Computed values

According to r2SCAN+rVV10 with HSE06 band edges, the β-Mg₂V₂O₇ (010)/cubic carbon (100) heterojunction has a valence band offset of Mg₂V₂O₇ with respect to C of -2.74 eV and a conduction band offset of Mg₂V₂O₇ with respect to C of -3.82 eV.

At the r2SCAN+rVV10 with HSE06 band edges level, the hexagonal cadmium sulfide (112̄0)/orthorhombic RbO (001) heterojunction shows a valence band offset of CdS with respect to RbO of -2.02 eV and a conduction band offset of CdS with respect to RbO of -3.32 eV.

At the r2SCAN+rVV10 with HSE06 band edges level, the monoclinic yttrium disilicate (110)/rhombohedral indium fluoride (101̄1) heterojunction shows a valence band offset of Y₂Si₂O₇ with respect to InF₃ of 2.87 eV and a conduction band offset of Y₂Si₂O₇ with respect to InF₃ of 3.05 eV.

At the r2SCAN+rVV10 with HSE06 band edges level, the orthorhombic sodium pentasulfide (011)/monoclinic indium tantalate (110) heterojunction shows a valence band offset of Na₂S₅ with respect to InTaO₄ of 2.03 eV and a conduction band offset of Na₂S₅ with respect to InTaO₄ of -0.546 eV.

At the r2SCAN+rVV10 with HSE06 band edges level, the cubic indium arsenide (110)/tetragonal barium orthostannate (001) heterojunction shows a valence band offset of InAs with respect to Ba₂SnO₄ of 2.19 eV and a conduction band offset of InAs with respect to Ba₂SnO₄ of -1.94 eV.

At the r2SCAN+rVV10 with HSE06 band edges level, R-3m RbTmO2(10-11) on Pnma YScO3(100) (remark: 4f levels left out) shows a valence band offset of RbTmO₂ with respect to YScO₃ of 0.403 eV and a conduction band offset of RbTmO₂ with respect to YScO₃ of -0.783 eV.

According to r2SCAN+rVV10 with HSE06 band edges, the perovskite praseodymium scandate (100)/cubic aluminum phosphide (110) heterojunction (remark: 4f levels left out) has a valence band offset of PrScO₃ with respect to AlP of -2.16 eV and a conduction band offset of PrScO₃ with respect to AlP of 1.64 eV.

According to r2SCAN+rVV10 with HSE06 band edges, the orthorhombic molybdenum trioxide (100)/tetragonal AlGaAs₂ (100) [zincblende (110)] heterojunction has a valence band offset of MoO₃ with respect to AlGaAs₂ of -2.96 eV and a conduction band offset of MoO₃ with respect to AlGaAs₂ of -1.51 eV.

According to r2SCAN+rVV10 with HSE06 band edges, the cubic beryllium sulfide (111)B/hexagonal Al₅C₃N (0001) heterojunction has a valence band offset of BeS with respect to Al₅C₃N of -0.720 eV and a conduction band offset of BeS with respect to Al₅C₃N of 1.06 eV.

According to r2SCAN+rVV10 with HSE06 band edges, Cmce KO(010) on Pm-3m BaSnO3(100) has a valence band offset of KO with respect to BaSnO₃ of 1.14 eV and a conduction band offset of KO with respect to BaSnO₃ of 2.79 eV.

According to r2SCAN+rVV10 with HSE06 band edges, the half-Heusler NdPdBi (110)/cubic gallium arsenide (110) heterojunction (remark: 4f levels left out) has a valence band offset of NdPdBi with respect to GaAs of 0.421 eV and a conduction band offset of NdPdBi with respect to GaAs of -0.672 eV.

At the r2SCAN+rVV10 with HSE06 band edges level, the rhombohedral sodium bismuthate (0001)/cubic cadmium telluride (111)B heterojunction shows a valence band offset of NaBiO₃ with respect to CdTe of -3.15 eV and a conduction band offset of NaBiO₃ with respect to CdTe of -1.80 eV.

According to r2SCAN+rVV10 with HSE06 band edges, the rhombohedral Ba₂BiSbO₆ (101̄4)/monoclinic barium bismuthate (101̄) heterojunction has a valence band offset of Ba₂BiSbO₆ with respect to BaBiO₃ of -0.448 eV and a conduction band offset of Ba₂BiSbO₆ with respect to BaBiO₃ of 1.67 eV.

According to r2SCAN+rVV10 with HSE06 band edges, I4/mmm Rb2HgO2(001) on F-43m InP(100) has a valence band offset of Rb₂HgO₂ with respect to InP of -1.92 eV and a conduction band offset of Rb₂HgO₂ with respect to InP of 0.0927 eV.

At the r2SCAN+rVV10 with HSE06 band edges level, the cubic magnesium aluminate (110)/cubic gallium arsenide (110) heterojunction shows a valence band offset of MgAl₂O₄ with respect to GaAs of -4.05 eV and a conduction band offset of MgAl₂O₄ with respect to GaAs of 1.91 eV.

At the r2SCAN+rVV10 with HSE06 band edges level, R-3m RbHoSe2(0001) on R-3m NaInSe2(01-12), fit 2 (remark: 4f levels left out) shows a valence band offset of RbHoSe₂ with respect to NaInSe₂ of 1.77 eV and a conduction band offset of RbHoSe₂ with respect to NaInSe₂ of 2.56 eV.

According to r2SCAN+rVV10 with HSE06 band edges, the cubic cesium hexachlorostannate (110)/tetragonal copper gallium sulfide (110) heterojunction has a valence band offset of Cs₂SnCl₆ with respect to CuGaS₂ of -3.04 eV and a conduction band offset of Cs₂SnCl₆ with respect to CuGaS₂ of -1.30 eV.

At the r2SCAN+rVV10 with HSE06 band edges level, Fdd2 Ag2O3(010) on P63mc ZnO(11-20) shows a valence band offset of Ag₂O₃ with respect to ZnO of -0.171 eV and a conduction band offset of Ag₂O₃ with respect to ZnO of -0.991 eV.

According to r2SCAN+rVV10 with HSE06 band edges, the orthorhombic strontium pyrotantalate (010)/orthorhombic antimony selenide (100) heterojunction has a valence band offset of Sr₂Ta₂O₇ with respect to Sb₂Se₃ of -1.93 eV and a conduction band offset of Sr₂Ta₂O₇ with respect to Sb₂Se₃ of 1.09 eV.

At the r2SCAN+rVV10 with HSE06 band edges level, the cubic aluminum arsenide (110)/rhombohedral RbHoSe₂ (101̄1) heterojunction (remark: 4f levels left out) shows a valence band offset of AlAs with respect to RbHoSe₂ of 0.671 eV and a conduction band offset of AlAs with respect to RbHoSe₂ of 0.0865 eV.

According to r2SCAN+rVV10 with HSE06 band edges, the cubic beryllium selenide (110)/cubic zirconia (110) heterojunction has a valence band offset of BeSe with respect to ZrO₂ of 3.24 eV and a conduction band offset of BeSe with respect to ZrO₂ of 1.59 eV.

According to r2SCAN+rVV10 with HSE06 band edges, the tetragonal krypton difluoride (101)/ferroelectric orthorhombic hafnium oxide (100) heterojunction has a valence band offset of KrF₂ with respect to HfO₂ of -2.16 eV and a conduction band offset of KrF₂ with respect to HfO₂ of -3.55 eV.

According to r2SCAN+rVV10 with HSE06 band edges, the tetragonal tristrontium silicate (110)/orthorhombic disilicon dinitride oxide (110) heterojunction has a valence band offset of Sr₃SiO₅ with respect to Si₂N₂O of 1.18 eV and a conduction band offset of Sr₃SiO₅ with respect to Si₂N₂O of 0.145 eV.

At the r2SCAN+rVV10 with HSE06 band edges level, the zinc-blende zinc telluride (110)/cubic YAG (110) heterojunction shows a valence band offset of ZnTe with respect to Y₃Al₅O₁₂ of 2.98 eV and a conduction band offset of ZnTe with respect to Y₃Al₅O₁₂ of -1.23 eV.

At the r2SCAN+rVV10 with HSE06 band edges level, Fm-3m MgS(100) on Fm-3m SrO(100) shows a valence band offset of MgS with respect to SrO of 1.93 eV and a conduction band offset of MgS with respect to SrO of 0.992 eV.

According to r2SCAN+rVV10 with HSE06 band edges, the cubic barium oxide (100)/monoclinic lanthanum tantalate (100) heterojunction has a valence band offset of BaO with respect to LaTaO₄ of 1.59 eV and a conduction band offset of BaO with respect to LaTaO₄ of -0.182 eV.

At the r2SCAN+rVV10 with HSE06 band edges level, the rhombohedral thallium(I) oxide (0001)/rhombohedral NaErS₂ (0001) heterojunction (remark: 4f levels left out) shows a valence band offset of Tl₂O with respect to NaErS₂ of -0.724 eV and a conduction band offset of Tl₂O with respect to NaErS₂ of -2.90 eV.

At the r2SCAN+rVV10 with HSE06 band edges level, the orthorhombic yttrium fluoride (010)/rhombohedral germanium telluride (112̄0) heterojunction shows a valence band offset of YF₃ with respect to GeTe of -6.15 eV and a conduction band offset of YF₃ with respect to GeTe of 3.46 eV.

According to r2SCAN+rVV10 with HSE06 band edges, the monoclinic Cu₂SiS₃ (010)/cubic silicon (100) heterojunction has a valence band offset of Cu₂SiS₃ with respect to Si of -0.261 eV and a conduction band offset of Cu₂SiS₃ with respect to Si of 1.13 eV.

According to r2SCAN+rVV10 with HSE06 band edges, the tetragonal strontium peroxide (001)/monoclinic scandium niobate (010) heterojunction has a valence band offset of SrO₂ with respect to ScNbO₄ of 1.23 eV and a conduction band offset of SrO₂ with respect to ScNbO₄ of 0.798 eV.

At the r2SCAN+rVV10 with HSE06 band edges level, F-43m GaSb(110) on Pbcn AlTaO4(010) shows a valence band offset of GaSb with respect to AlTaO₄ of 3.31 eV and a conduction band offset of GaSb with respect to AlTaO₄ of -1.05 eV.

According to r2SCAN+rVV10 with HSE06 band edges, the cubic magnesium germanide (111)/cubic silicon (110) heterojunction, fit 3 has a valence band offset of Mg₂Ge with respect to Si of 0.282 eV and a conduction band offset of Mg₂Ge with respect to Si of -0.413 eV.